Computed values

compound  system  theory  remark  ratio of the proton's diffusivity to the deuteron's (at 100 °C)  ratio of the proton's diffusivity to the deuteron's (at 200 °C)  ratio of the proton's diffusivity to the deuteron's (at 300 °C)  ratio of the proton's diffusivity to the deuteron's (at 400 °C)
H interstitial in amorphous Ga-Zn-O (Ga:Zn = 1:1)  S4 (162-atom structural model)  r2SCAN + transition-state theory  a learned potential made the glass; not checked against measurements  3.2  2.4  2.0  1.9
H_i in a-In-Ga-Zn-O (In:Ga:Zn = 2:1:1)  S2 (171-atom structural model)  r2SCAN + transition-state theory  a learned potential made the glass; not checked against measurements  1.1  1.2  1.3  1.4